Simulation summary

With r²SCAN+U, we obtain for Fe₄O₃F₅ (space group Cmcm) a rms displacement along one axis at 0 K (Fe) of 0.040 Å, a rms displacement along one axis at 0 K (O) of 0.056 Å and a rms displacement along one axis at 0 K (F) of 0.061 Å.

Calculations on Ca₅N₂Se₂ (space group C2/m) with DFT-r2SCAN yield a rms displacement along one axis at 0 K (Ca) of 0.053 Å, a rms displacement along one axis at 0 K (N) of 0.064 Å and a rms displacement along one axis at 0 K (Se) of 0.044 Å.

With DFT-r2SCAN, we obtain for Ge₃Si₂O(PO₄)₆ (space group P-31c) a rms displacement along one axis at 0 K (Ge) of 0.034 Å, a rms displacement along one axis at 0 K (Si) of 0.040 Å, a rms displacement along one axis at 0 K (P) of 0.038 Å and a rms displacement along one axis at 0 K (O) of 0.058 Å.

With DFT-r2SCAN, we obtain for NaCu2(SeO4)2(OH)2 (space group C2/m) a rms displacement along one axis at 0 K (Na) of 0.080 Å, a rms displacement along one axis at 0 K (Cu) of 0.043 Å, a rms displacement along one axis at 0 K (H) of 0.133 Å, a rms displacement along one axis at 0 K (Se) of 0.038 Å and a rms displacement along one axis at 0 K (O) of 0.065 Å.

Calculations on Ag₂Al₂SeS₃ (space group C2) with DFT-r2SCAN yield a rms displacement along one axis at 0 K (Ag) of 0.055 Å, a rms displacement along one axis at 0 K (Al) of 0.053 Å, a rms displacement along one axis at 0 K (Se) of 0.045 Å and a rms displacement along one axis at 0 K (S) of 0.053 Å.

With DFT-r2SCAN, we obtain for Np₂Se₅ (space group P4₂/nmc) a rms displacement along one axis at 0 K (Np) of 0.033 Å and a rms displacement along one axis at 0 K (Se) of 0.043 Å.

Calculations on MgZr(BO₃)₂ (space group R-3) with DFT-r2SCAN yield a rms displacement along one axis at 0 K (Mg) of 0.051 Å, a rms displacement along one axis at 0 K (Zr) of 0.034 Å, a rms displacement along one axis at 0 K (B) of 0.051 Å and a rms displacement along one axis at 0 K (O) of 0.054 Å.

With DFT-r2SCAN, we obtain for ZrCuGeAs (space group P4/nmm) a rms displacement along one axis at 0 K (Zr) of 0.034 Å, a rms displacement along one axis at 0 K (Cu) of 0.047 Å, a rms displacement along one axis at 0 K (Ge) of 0.038 Å and a rms displacement along one axis at 0 K (As) of 0.038 Å.

With DFT-r2SCAN, we obtain for Tb₂SnS₅ (space group Pbam) a rms displacement along one axis at 0 K (Tb) of 0.035 Å, a rms displacement along one axis at 0 K (Sn) of 0.036 Å and a rms displacement along one axis at 0 K (S) of 0.050 Å.

Calculations on CaAl₂Si₂O₈ (space group P-3c1) with DFT-r2SCAN yield a rms displacement along one axis at 0 K (Ca) of 0.049 Å, a rms displacement along one axis at 0 K (Al) of 0.044 Å, a rms displacement along one axis at 0 K (Si) of 0.041 Å and a rms displacement along one axis at 0 K (O) of 0.057 Å.

Calculations on Ba₃Hf₂O₅S₂ (space group I4/mmm) with DFT-r2SCAN yield a rms displacement along one axis at 0 K (Ba) of 0.037 Å, a rms displacement along one axis at 0 K (Hf) of 0.028 Å, a rms displacement along one axis at 0 K (O) of 0.061 Å and a rms displacement along one axis at 0 K (S) of 0.049 Å.

With DFT-r2SCAN, we obtain for Er₂(C₂O₄)(HPO₃)₂·4H₂O (space group P-1) a rms displacement along one axis at 0 K (Er) of 0.032 Å, a rms displacement along one axis at 0 K (H) of 0.145 Å, a rms displacement along one axis at 0 K (C) of 0.056 Å, a rms displacement along one axis at 0 K (P) of 0.044 Å and a rms displacement along one axis at 0 K (O) of 0.069 Å.

With DFT-r2SCAN, we obtain for La₂SiO₅ (space group P2₁/c) a rms displacement along one axis at 0 K (La) of 0.033 Å, a rms displacement along one axis at 0 K (Si) of 0.042 Å and a rms displacement along one axis at 0 K (O) of 0.059 Å.

With r²SCAN+U, we obtain for BaSr2Fe2O6 (space group I4/mmm) a rms displacement along one axis at 0 K (Ba) of 0.035 Å, a rms displacement along one axis at 0 K (Sr) of 0.040 Å, a rms displacement along one axis at 0 K (Fe) of 0.038 Å and a rms displacement along one axis at 0 K (O) of 0.062 Å.

With DFT-r2SCAN, we obtain for Ba₂Zn₂O₂TeSe (space group P3m1) a rms displacement along one axis at 0 K (Ba) of 0.039 Å, a rms displacement along one axis at 0 K (Zn) of 0.049 Å, a rms displacement along one axis at 0 K (O) of 0.061 Å, a rms displacement along one axis at 0 K (Te) of 0.039 Å and a rms displacement along one axis at 0 K (Se) of 0.044 Å.

With r²SCAN+U, we obtain for ScGa2MoO6 (space group C2/c) a rms displacement along one axis at 0 K (Sc) of 0.041 Å, a rms displacement along one axis at 0 K (Ga) of 0.036 Å, a rms displacement along one axis at 0 K (Mo) of 0.032 Å and a rms displacement along one axis at 0 K (O) of 0.054 Å.

Calculations on YZn₅ (space group P6/mmm) with DFT-r2SCAN yield a rms displacement along one axis at 0 K (Y) of 0.042 Å and a rms displacement along one axis at 0 K (Zn) of 0.046 Å.

With DFT-r2SCAN, we obtain for Sc₇BCl₁₂ (space group R3) a rms displacement along one axis at 0 K (Sc) of 0.047 Å, a rms displacement along one axis at 0 K (B) of 0.061 Å and a rms displacement along one axis at 0 K (Cl) of 0.057 Å.

Calculations on Sr2ZnN2 (space group I4/mmm) with DFT-r2SCAN yield a rms displacement along one axis at 0 K (Sr) of 0.041 Å, a rms displacement along one axis at 0 K (Zn) of 0.044 Å and a rms displacement along one axis at 0 K (N) of 0.063 Å.

With DFT-r2SCAN, we obtain for CuMgCr4Se8 (space group F-43m) a rms displacement along one axis at 0 K (Cu) of 0.049 Å, a rms displacement along one axis at 0 K (Mg) of 0.057 Å, a rms displacement along one axis at 0 K (Cr) of 0.044 Å and a rms displacement along one axis at 0 K (Se) of 0.041 Å.

With r²SCAN+U, we obtain for Ni2GaSbO6 (space group R3) a rms displacement along one axis at 0 K (Ni) of 0.037 Å, a rms displacement along one axis at 0 K (Ga) of 0.036 Å, a rms displacement along one axis at 0 K (Sb) of 0.028 Å and a rms displacement along one axis at 0 K (O) of 0.051 Å.

With DFT-r2SCAN, we obtain for BaSi4O9 (space group P321) a rms displacement along one axis at 0 K (Ba) of 0.038 Å, a rms displacement along one axis at 0 K (Si) of 0.039 Å and a rms displacement along one axis at 0 K (O) of 0.052 Å.

With r²SCAN+rVV10, we obtain for CsTmCdTe₃ (space group Cmcm) a rms displacement along one axis at 0 K (Cs) of 0.051 Å, a rms displacement along one axis at 0 K (Tm) of 0.038 Å, a rms displacement along one axis at 0 K (Cd) of 0.046 Å and a rms displacement along one axis at 0 K (Te) of 0.041 Å.

Calculations on BiMg₂InO₆ (space group R3) with DFT-r2SCAN yield a rms displacement along one axis at 0 K (Bi) of 0.026 Å, a rms displacement along one axis at 0 K (Mg) of 0.049 Å, a rms displacement along one axis at 0 K (In) of 0.032 Å and a rms displacement along one axis at 0 K (O) of 0.053 Å.

Calculations on Ga₅P₃Se₃ (space group Pmm2) with DFT-r2SCAN yield a rms displacement along one axis at 0 K (Ga) of 0.043 Å, a rms displacement along one axis at 0 K (P) of 0.047 Å and a rms displacement along one axis at 0 K (Se) of 0.044 Å.

Calculations on YAg(CO₃)₂ (space group C2/c) with DFT-r2SCAN yield a rms displacement along one axis at 0 K (Ag) of 0.051 Å, a rms displacement along one axis at 0 K (Y) of 0.037 Å, a rms displacement along one axis at 0 K (C) of 0.053 Å and a rms displacement along one axis at 0 K (O) of 0.066 Å.

With DFT-r2SCAN, we obtain for Li₁₆Nb₂ON₈ (space group R-3) a rms displacement along one axis at 0 K (Li) of 0.082 Å, a rms displacement along one axis at 0 K (Nb) of 0.032 Å, a rms displacement along one axis at 0 K (O) of 0.057 Å and a rms displacement along one axis at 0 K (N) of 0.057 Å.

Calculations on CaZnFe(AsO4)2(O2) (space group P-1) with r²SCAN+U yield a rms displacement along one axis at 0 K (Ca) of 0.058 Å, a rms displacement along one axis at 0 K (Zn) of 0.045 Å, a rms displacement along one axis at 0 K (Fe) of 0.042 Å, a rms displacement along one axis at 0 K (As) of 0.036 Å and a rms displacement along one axis at 0 K (O) of 0.060 Å.

Calculations on Ba₂Ho(BO₃)₂Cl (space group P2₁/m) with DFT-r2SCAN yield a rms displacement along one axis at 0 K (Ba) of 0.039 Å, a rms displacement along one axis at 0 K (Ho) of 0.030 Å, a rms displacement along one axis at 0 K (B) of 0.053 Å, a rms displacement along one axis at 0 K (O) of 0.061 Å and a rms displacement along one axis at 0 K (Cl) of 0.066 Å.

With r²SCAN+U, we obtain for PbFeO(BO₃) (space group Pnma) a rms displacement along one axis at 0 K (Pb) of 0.034 Å, a rms displacement along one axis at 0 K (Fe) of 0.041 Å, a rms displacement along one axis at 0 K (B) of 0.053 Å and a rms displacement along one axis at 0 K (O) of 0.058 Å.

With DFT-r2SCAN, we obtain for Sc₅SeS₄ (space group R-3m) a rms displacement along one axis at 0 K (Sc) of 0.050 Å, a rms displacement along one axis at 0 K (Se) of 0.040 Å and a rms displacement along one axis at 0 K (S) of 0.047 Å.

With DFT-r2SCAN, we obtain for GdInO₃ (space group P6₃cm) a rms displacement along one axis at 0 K (Gd) of 0.031 Å, a rms displacement along one axis at 0 K (In) of 0.033 Å and a rms displacement along one axis at 0 K (O) of 0.055 Å.